Computed values

Task: estimate the HSE06 on r2SCAN geometries result for a Zn atom (bonded to 4 O; 3.49 Å from the defect) at an O vacancy holding one H (charge +1; as H on metal; the missing O was bonded to 1 In, 1 Ga and 1 Zn; nearest metals In at 2.1 Å, Zn at 2.4 Å, Ga at 3.3 Å, In at 3.5 Å and Zn at 3.7 Å) in amorphous InGaZnO4 with a low mass density of 5.24 g cm⁻³ (remark: such values missed their lab check; a learned potential made the glass; includes a lasting rearrangement of the glass).
Answer: C_Q(⁶⁷Zn) 24.3 MHz